According to r2SCAN+rVV10, Sr2La2Se5 (space group P-3m1, trigonal) has a bulk elastic modulus of 32 GPa.

According to r2SCAN+rVV10, RbLa7Al4Si4As2Te2 (space group R-3m, rhombohedral) has a bulk elastic modulus of 64 GPa.

At the r2SCAN level, Hf12PbGe4C6Bi (space group P-6, hexagonal) shows a bulk elastic modulus of 151 GPa.

According to r2SCAN, Sc4Zr4C7 (space group I4/mmm, tetragonal) has a bulk elastic modulus of 175 GPa.

According to r2SCAN, Ta2CSe (space group P3m1, trigonal) has a bulk elastic modulus of 74 GPa.

According to r2SCAN, Ir6ZnAl5 (space group Cmmm, orthorhombic) has a bulk elastic modulus of 250 GPa.

According to r2SCAN, Ag5Fe4Ga3Se12 (space group C2) has a bulk elastic modulus of 58 GPa.

According to r2SCAN, Ti2Ru3Sb (space group P-3m1, trigonal) has a bulk elastic modulus of 212 GPa.

At the r2SCAN level, NaLi5Ga7AlSb2Te12 (space group P1, triclinic) shows a bulk elastic modulus of 31 GPa.

According to r2SCAN, BiCu3S3 (space group P212121) has a bulk elastic modulus of 47 GPa.

According to PBEsol, BaZr4Re3Bi (space group P4/nmm, tetragonal) has a bulk elastic modulus of 68 GPa.

According to r2SCAN, Sc6Nb3C8 (space group P1) has a bulk elastic modulus of 168 GPa.